Simulation summary

Crystal	System	Method	Remark	r(Ru-H) [Å]	d_min(Ru–Ru) [Å]	Largest bonded Ru–Ru distance [Å]	Ru–As(ads) bond length [Å]
bare Ru(0001)	surface Ru atom (bonded to H and 9 Ru, and to As of the adsorbate; 0.1 Å above the adsorbate-free surface's top heavy atom; one of 3 alike) beside reacted AsH3 (split into As (on Ru) and 3 × H (on Ru)), coverage 0.99 per nm²	r2SCAN+rVV10	other products may be lower	1.83	2.61	2.81	2.42